First-principles data

Formula, Space group, Case, Method, Computed band gap [eV], measured
zinc blende InAs, -, -1.6% biaxial strain in the (001) plane, PBE0, 0.5, unstrained InAs (F-43m): band gap = 0.35 eV (298 K)
MoTaS2Se2, P-6m2, -, r2SCAN, 0.0, -
AsSbSeTe2, -, ultrathin sheet, WC, 0.7, -
trigonal Al2CaGe2, P-3m1, -, WC, 0.0, -
hexagonal Co6YGe6, P6/mmm, -, r2SCAN, 0.0, -
Ti2TaNb2N5, C2/m, -, vdW-DF2, 0.0, -
monoclinic PdPtSi, Pm, +1.5% biaxial strain in the (001) plane, PBEsol, 0.0, -
orthorhombic ordered YAlGe0.75Si0.25, Amm2, -, r2SCAN, 0.0, -
trigonal BiSbTe3, P3m1, at 1 GPa, r2SCAN+D3(BJ), 0.3, -
tetragonal Bi4GaCdSr2, I-4m2, -, LDA, 0.0, -
trigonal Al3In3PAs5, P3m1, "+3% biaxial strain in the (0001) plane, other dimensions held", HSE06@PBE, 1.1, -
hexagonal CuH, P63mc, -, PBE, 0.6, -